{"formula": "TlAuSe", "sg": "Cmcm", "xc": "hybrid DFT (HSE06)", "computed energy band gap [eV]": 0.94}
{"formula": "CsLuMo₂O₈", "sg": "P3̄m1", "xc": "DFT (r2SCAN)", "computed energy band gap [eV]": 4.49}